Calculated properties

Q: What does r2SCAN + SOC give for Hf2Co3Al [P63/mmc]?
A: The MAE per unit volume is 0.21 MJ/m³ and the MAE is 0.11 meV per magnetic atom.

Q: What does r2SCAN+rVV10 give for orthorhombic AuGdSrTe3 [Cmcm, no. 63]?
A: The principal component of the electric field gradient at the gold site is 6.19 ×10²¹ V/m², the η_Q(Au) is 0.82, the Au quadrupolar coupling magnitude is 81.9 MHz and the highest Au NQR frequency is 45.3 MHz.

Q: What does r2SCAN+rVV10 give for tetragonal NbAs(001)/rhombohedral Al4C3(0001) (remark: this method failed a lab check: work of separation)?
A: The work of separation W_sep is 0.53 J/m^2.

Task: estimate the r2SCAN meta-GGA result for orthorhombic IrRhNiHf [Pmmm, no. 47].
Answer: principal component of the electric field gradient at the hafnium site 5.92 ×10²¹ V/m², η_Q(Hf) 0.54, Hf quadrupolar coupling magnitude 482 MHz, highest Hf NQR frequency 100 MHz and η_Q(Ni) 0.60

Q: What does r2SCAN meta-GGA give for tetragonal Mg2LaBa [P4/mmm, no. 123]?
A: The La quadrupolar coupling magnitude is 34.7 MHz, the highest La NQR frequency is 7.43 MHz, the principal component of the electric field gradient at the magnesium site is -0.16 ×10²¹ V/m², the η_Q(Mg) is 0.00, the Mg quadrupolar coupling magnitude is 0.761 MHz and the highest Mg NQR frequency is 0.228 MHz.

Q: What does r2SCAN+rVV10 give for monoclinic MgCeK2Te4 [P2/m, no. 10]?
A: The ΔE_hull is 64 meV atom⁻¹.

Task: estimate the r2SCAN with HSE06 band edges result for molybdenum incorporated on the vanadium sublattice in α-magnesium pyrovanadate (site 4e at 0.36 0.74 0.03, in the growth that favours it most) (remark: further charges may be stable).
Answer: energy of formation for net charge +1 with the electron chemical potential at the VBM -2.51 eV and energy of formation for net charge 0 with the electron chemical potential at the VBM 1.18 eV

Task: estimate the r2SCAN with HSE06 band edges result for chlorine incorporated on the oxygen sublattice in trigonal Bi2SrO6 [P-31m, no. 162] (in equilibrium with the phases into which the crystal would decompose) (remark: further charges may be stable).
Answer: defect formation enthalpy with the Fermi energy at midgap 0.99 eV

Task: estimate the DD-RSH-CAM result for Si on Al's site in InAlSb2 [R3m].
Answer: ε(+1/0) − E_v 1.06 eV, donor ionization energy (+1/0) 0.17 eV, acceptor ionization energy (0/-1) 1.20 eV and E_c − ε(0/-1) 0.02 eV

Q: What does r2SCAN meta-GGA give for orthorhombic AuRhMg4La2 [Amm2, no. 38]?
A: The principal component of the electric field gradient at the gold site is 28.7 ×10²¹ V/m², the η_Q(Au) is 0.23, the Au quadrupolar coupling magnitude is 380 MHz and the highest Au NQR frequency is 192 MHz.

Task: estimate the r2SCAN+rVV10 with HSE06 band edges result for selenium incorporated on the chlorine sublattice in orthorhombic scandium oxide chloride (ScOCl) [Pmmn, no. 59] (in the growth that favours it most) (remark: further charges may be stable).
Answer: energy of formation for net charge +2 with the electron chemical potential at the VBM -1.30 eV

Task: estimate the r2SCAN + SOC result for trigonal Co2MgSrGe2 [P-3m1, no. 164].
Answer: μ_orb of Co (spins ∥ [−0.08 −0.16 1]) 0.069 μB